## C12H5CrF10O2P (space group P-1, #2)
r²SCAN+rVV10 results
3p-projected electron count per P site in the occupied bands: 2.7
VBM-referenced center of mass of the occupied P 3p partial DOS: -4.89 eV
2p-projected electron count per O site in the occupied bands: 4.5
VBM-referenced center of mass of the occupied O 2p partial DOS: -5.97 eV
2p-projected electron count per F site in the occupied bands: 5.0
VBM-referenced center of mass of the occupied F 2p partial DOS: -7.08 eV

## SrAg2SnSi (space group I4mm, #107)
r²SCAN results
4d-projected electron count per Ag site in the occupied bands: 9.8
DOS-weighted average of E − EF over occupied Ag 4d states: -5.11 eV
5s-projected electron count per Sn site in the occupied bands: 1.6
DOS-weighted average of E − EF over occupied Sn 5s states: -7.52 eV
5p-projected electron count per Sn site in the occupied bands: 3.4
DOS-weighted average of E − EF over occupied Sn 5p states: -2.48 eV

## Zr2CuGa3 (space group Fmmm)
r²SCAN results
4d-projected electron count per Zr site in the occupied bands: 3.2
DOS-weighted average of E − EF over occupied Zr 4d states: -2.20 eV
3d-projected electron count per Cu site in the occupied bands: 9.7
DOS-weighted average of E − EF over occupied Cu 3d states: -3.47 eV
4s-projected electron count per Ga site in the occupied bands: 1.0
DOS-weighted average of E − EF over occupied Ga 4s states: -7.39 eV

## Ba2LuUO6 (space group I4/m, #87)
r²SCAN+U results
5p-projected electron count per Ba site in the occupied bands: 5.9
VBM-referenced center of mass of the occupied Ba 5p partial DOS: -12.06 eV
5d-projected electron count per Lu site in the occupied bands: 1.2
VBM-referenced center of mass of the occupied Lu 5d partial DOS: -3.44 eV
4f-projected electron count per Lu site in the occupied bands: 14
VBM-referenced center of mass of the occupied Lu 4f partial DOS: -2.61 eV

## TlIn2Br3 (space group P21/m)
r²SCAN+rVV10 results
4p-projected electron count per Br site in the occupied bands: 5.3
VBM-referenced center of mass of the occupied Br 4p partial DOS: -2.68 eV

## Y2Pd21Si6 (space group Fm-3m, #225)
r²SCAN results
4d-projected electron count per Y site in the occupied bands: 1.8
DOS-weighted average of E − EF over occupied Y 4d states: -2.95 eV
4d-projected electron count per Pd site in the occupied bands: 9.3
DOS-weighted average of E − EF over occupied Pd 4d states: -3.19 eV
3p-projected electron count per Si site in the occupied bands: 2.7
DOS-weighted average of E − EF over occupied Si 3p states: -4.49 eV

## Zr3Co2Rh (space group P4/mmm, #123)
r²SCAN results
4d-projected electron count per Zr site in the occupied bands: 3.1
DOS-weighted average of E − EF over occupied Zr 4d states: -2.56 eV
3d-projected electron count per Co site in the occupied bands: 7.7
DOS-weighted average of E − EF over occupied Co 3d states: -2.54 eV
4d-projected electron count per Rh site in the occupied bands: 8.3
DOS-weighted average of E − EF over occupied Rh 4d states: -3.26 eV

## YNiCuSn2 (space group I-4m2, #119)
r²SCAN results
5s-projected electron count per Sn site in the occupied bands: 1.4
DOS-weighted average of E − EF over occupied Sn 5s states: -8.10 eV
5p-projected electron count per Sn site in the occupied bands: 3.1
DOS-weighted average of E − EF over occupied Sn 5p states: -3.22 eV

## Rb2Cu3RhF12 (space group R-3m, #166)
r²SCAN+U results
4p-projected electron count per Rb site in the occupied bands: 6.0
VBM-referenced center of mass of the occupied Rb 4p partial DOS: -8.98 eV
3d-projected electron count per Cu site in the occupied bands: 9.1
VBM-referenced center of mass of the occupied Cu 3d partial DOS: -3.24 eV
4d-projected electron count per Rh site in the occupied bands: 6.6
VBM-referenced center of mass of the occupied Rh 4d partial DOS: -3.22 eV

## NiAuSn (space group Pnma, #62)
r²SCAN results
5p-projected electron count per Sn site in the occupied bands: 2.9
DOS-weighted average of E − EF over occupied Sn 5p states: -3.79 eV

## Ti5Zn2In (space group I4/mmm)
r²SCAN results
5p-projected electron count per In site in the occupied bands: 2.8
DOS-weighted average of E − EF over occupied In 5p states: -2.51 eV

## Co3Ni2Ga3 (space group Pm, #6)
r²SCAN results
4p-projected electron count per Ga site in the occupied bands: 2.6
DOS-weighted average of E − EF over occupied Ga 4p states: -4.54 eV

## Zr3InC (space group Cmcm, #63)
r²SCAN results
2p-projected electron count per C site in the occupied bands: 3.3
DOS-weighted average of E − EF over occupied C 2p states: -3.14 eV

## CeAsO3 (space group P21/m, #11)
r²SCAN+U results
5d-projected electron count per Ce site in the occupied bands: 1.1
VBM-referenced center of mass of the occupied Ce 5d partial DOS: -4.62 eV
4f-projected electron count per Ce site in the occupied bands: 1.2
VBM-referenced center of mass of the occupied Ce 4f partial DOS: -0.25 eV
4s-projected electron count per As site in the occupied bands: 1.2
VBM-referenced center of mass of the occupied As 4s partial DOS: -8.55 eV

## BaPd4Au8 (space group I4/mmm)
r²SCAN results
5p-projected electron count per Ba site in the occupied bands: 6.0
DOS-weighted average of E − EF over occupied Ba 5p states: -13.01 eV
4d-projected electron count per Pd site in the occupied bands: 9.4
DOS-weighted average of E − EF over occupied Pd 4d states: -2.32 eV
5d-projected electron count per Au site in the occupied bands: 9.8
DOS-weighted average of E − EF over occupied Au 5d states: -3.95 eV

## Ni2SnSe3 (space group R-3m, #166)
r²SCAN+rVV10 results
3d-projected electron count per Ni site in the occupied bands: 8.7
DOS-weighted average of E − EF over occupied Ni 3d states: -2.64 eV
5s-projected electron count per Sn site in the occupied bands: 1.9
DOS-weighted average of E − EF over occupied Sn 5s states: -7.03 eV
5p-projected electron count per Sn site in the occupied bands: 2.0
4p-projected electron count per Se site in the occupied bands: 4.4

## LiNiUS3 (space group P21/m, #11)
r²SCAN results
3d-projected electron count per Ni site in the occupied bands: 8.7
DOS-weighted average of E − EF over occupied Ni 3d states: -2.01 eV
6d-projected electron count per U site in the occupied bands: 2.4
5f-projected electron count per U site in the occupied bands: 2.9
DOS-weighted average of E − EF over occupied U 5f states: -0.93 eV
3p-projected electron count per S site in the occupied bands: 4.6

## Ca5Ag2Sn5 (space group C2/m, #12)
r²SCAN results
4d-projected electron count per Ag site in the occupied bands: 9.8
DOS-weighted average of E − EF over occupied Ag 4d states: -4.95 eV
5s-projected electron count per Sn site in the occupied bands: 1.6
DOS-weighted average of E − EF over occupied Sn 5s states: -7.12 eV
5p-projected electron count per Sn site in the occupied bands: 3.6
DOS-weighted average of E − EF over occupied Sn 5p states: -1.87 eV

## BaPtZn3 (space group Cmcm, #63)
r²SCAN results
5p-projected electron count per Ba site in the occupied bands: 6.0
DOS-weighted average of E − EF over occupied Ba 5p states: -13.98 eV
5d-projected electron count per Pt site in the occupied bands: 9.4
DOS-weighted average of E − EF over occupied Pt 5d states: -3.46 eV
3d-projected electron count per Zn site in the occupied bands: 10
DOS-weighted average of E − EF over occupied Zn 3d states: -7.43 eV

## LaRu4Sb12 (space group Im-3, #204)
r²SCAN results
5s-projected electron count per Sb site in the occupied bands: 1.6
DOS-weighted average of E − EF over occupied Sb 5s states: -9.05 eV
5p-projected electron count per Sb site in the occupied bands: 3.2
DOS-weighted average of E − EF over occupied Sb 5p states: -2.77 eV

## Ba2YInS5 (space group Cmc21, #36)
r²SCAN+rVV10 results
5p-projected electron count per Ba site in the occupied bands: 6.0
VBM-referenced center of mass of the occupied Ba 5p partial DOS: -11.61 eV
4d-projected electron count per Y site in the occupied bands: 1.8
5s-projected electron count per In site in the occupied bands: 0.9
VBM-referenced center of mass of the occupied In 5s partial DOS: -6.10 eV
5p-projected electron count per In site in the occupied bands: 1.6

## Cr2C (space group R-3m, #166)
r²SCAN results
3d-projected electron count per Cr site in the occupied bands: 4.9
VBM-referenced center of mass of the occupied Cr 3d partial DOS: -2.49 eV
2p-projected electron count per C site in the occupied bands: 3.4
VBM-referenced center of mass of the occupied C 2p partial DOS: -4.57 eV

## Sc6Zr3In (space group P21/m, #11)
r²SCAN results
3d-projected electron count per Sc site in the occupied bands: 1.8
DOS-weighted average of E − EF over occupied Sc 3d states: -0.96 eV
4d-projected electron count per Zr site in the occupied bands: 3.3
DOS-weighted average of E − EF over occupied Zr 4d states: -1.11 eV
5s-projected electron count per In site in the occupied bands: 1.3
DOS-weighted average of E − EF over occupied In 5s states: -5.63 eV

## CsSrRhF6 (space group Imma, #74)
r²SCAN results
5p-projected electron count per Cs site in the occupied bands: 6.0
VBM-referenced center of mass of the occupied Cs 5p partial DOS: -6.39 eV
4d-projected electron count per Rh site in the occupied bands: 7.1
VBM-referenced center of mass of the occupied Rh 4d partial DOS: -1.93 eV
2p-projected electron count per F site in the occupied bands: 5.7
VBM-referenced center of mass of the occupied F 2p partial DOS: -3.85 eV